Q: What does DFT (PBEsol) give for AuAsTe (space group No. 14)?
A: The shortest distance between two atoms is 2.528 Å.